{"compound": "(100)-oriented AuCu2NiSn2 surface", "space_group": "C2/m, No. 12", "system": "film 13.0 angstroms in thickness", "method": "r2SCAN+rVV10", "E_surf [J/m^2]": 1.13}